First-principles data

OsIrSbTe3 in P2_1, no. 4 by DFT-r2SCAN → modulus of elasticity in shear 93 GPa, Young's modulus E 227 GPa
RhGdH3 in Pm-3m, no. 221 by DFT-r2SCAN → modulus of elasticity in shear 27 GPa, Young's modulus E 76 GPa
Eu4Sb2O in I4/mmm, no. 139 by DFT-r2SCAN → modulus of elasticity in shear 31.4 GPa, Young's modulus E 78 GPa
antiperovskite TlY3C in Pm-3m, no. 221 by DFT-r2SCAN → modulus of elasticity in shear 71 GPa, Young's modulus E 165 GPa